Si(100)-(2×1) with two H atoms per dimer, one at each end, surface Si atom (bonded to H and 2 Si, and to C of the adsorbate; 0.1 Å above the adsorbate-free surface's top heavy atom) beside reacted EtCOOH (inserted into a surface Si-Si bond), adsorbed at a surface density of 0.85 × 10¹⁴ per cm² by PBEsol ΔSCF on r2SCAN+rVV10 geometries (remark: other products may be lower) -> E_B(Si 2p3/2) (adsorbate-free surface E_vac = 0, calibrated to one experimental line) 104.35 eV, ΔBE(Si 2p3/2) vs. the substrate peak 0.36 eV